1. a Si vacancy near the interface of SiO2 on 4H-SiC(11-20), 0.7 Å into the 4H-SiC from interface 1, at a site bonded to 3 C + 1 O: HISS (remark: one site in one model; the defect moves or rebonds away from this site; includes a wider rearrangement of the stack; its rebonding leaves an atom further out short of a bond; the same calculation in HSE06 missed its lab check) transition level above valence band of 4H-SiC (+1/-1) 3.32 eV, transition level above valence band of 4H-SiC (-1/-3) 3.55 eV